First-principles data

compound & symmetry & case & method & result \\
\hline
Cu6Ga4S9 & P1 & non-spin-polarized & r2SCAN meta-GGA & density 4.56 g/cm³; cohesive energy 3.82 eV/atom \\
LaMg3P3 & P63/mmc & - & r2SCAN meta-GGA & density 3.07 g/cm³; energy above competing phases 19 meV/atom; cohesive energy 3.84 eV/atom \\
PdAuSb2 & P-3m1 & - & r2SCAN meta-GGA & density 10.19 g/cm³; energy above competing phases 28 meV/atom; cohesive energy 3.36 eV/atom; states at Fermi level 0.39 per eV per atom \\
MgCdF4 & P2/c & - & r2SCAN meta-GGA & density 4.67 g/cm³; energy above competing phases 29 meV/atom; cohesive energy 4.19 eV/atom \\